Computed values

compound  space group  system  theory  result
AsNaPtSSe  P21, no. 4  -  DFT-r2SCAN  holes' distance to the next band at their edge 0.07 eV
C7Y4  P21/c, no. 14  -  the study of doping limits (r²SCAN, against HSE06's band edges)  n-type doping limit below the conduction-band bottom -0.53 eV; p-type doping limit above the valence-band top 0.48 eV
Gd4NPt2  Fd-3m, no. 227  -  DFT-r2SCAN  energy of formation -1.2 eV/atom
C4Nb3W  Pm-3m, no. 221  (1 0 0) face  RPBE  adsorption energy of CO by RPBE -1.05 eV
F4O4Sn3  P-1, no. 2  -  r²SCAN+rVV10  energy of formation -2.2 eV/atom
Cs2N8ScZr5  P-3m1, no. 164  -  r²SCAN+rVV10  density 6.30 g/cm³; energy above competing phases 9 meV/atom; cohesive energy 6.28 eV/atom; states at Fermi level 0.10 per eV per atom
KSr2La2BiCu3O10  P-1  -  DFT-r2SCAN  energy of formation -2.2 eV/atom
Cu3Pt2  R-3m, no. 166  -  DFT-r2SCAN  energy of formation -0.1 eV/atom
CaCo2Ge2MgNa  P4/nmm, no. 129  -  r²SCAN+rVV10  energy of formation -0.3 eV/atom
Ni6Tm3Zn2  Im-3m, no. 229  NM calculation  DFT-r2SCAN  volume 15 Å³/atom
La4AgCu3O4Se4  P-42m  (112) surface  DFT-r2SCAN  surface energy 0.6 J/m2
AlRe4V3  I4/mmm, no. 139  (1 0 2) face  DFT-r2SCAN  surface energy 3.4 J/m2
AlGaO6Sc2  P21/c, no. 14  -  HSE06+D3  volume 9 Å³/atom
O12V5  C2, no. 5  -  r²SCAN+U  shear modulus 26 GPa; Young's modulus 66 GPa
Ba3Hf5O13  I-4m2  -  DFT-r2SCAN  net moment 0.0 μB/atom
Al2Rh3Ti  Cmmm, no. 65  -  r²SCAN-L  net moment 0.0 μB/atom